First-principles data

Task: estimate the hybrid DFT (HSE06) result for orthorhombic Sn3SeS2 (space group Ama2).
Answer: theoretical minimum vertical gap between the valence and conduction bands 1.00 eV and theoretical E_g (with SOC) 0.84 eV

Task: estimate the DFT (PBEsol) result for cubic PdAuCd2 (space group Fm-3m).
Answer: net magnetization 0.00 μ_B/atom

Q: What does hybrid DFT (HSE06) give for tetragonal Ba4SnS5 (space group I4/mmm)?
A: The theoretical band-gap energy is 1.49 eV.

Q: What does hybrid DFT (HSE06) give for orthorhombic RbF·H2O (space group Pnma)?
A: The theoretical minimum vertical gap between the valence and conduction bands is 7.50 eV.